Calculated properties

Within PET-OMAD-S (machine-learned potential), neutral Zn on the C site (Zn_C) in Nb4ZnAlC2 (P-6m2) (32-atom cell, from the pure elements) is found to have a ΔEf of 5.30 eV.
Within r2SCAN+SOC, a neutral C interstitial in Y8GeSe3S3 (R-3m) (30-atom cell, from the pure elements) (remark: doubtful: it includes the strain energy of another functional's geometry) is found to have a ΔEf of -1.28 eV.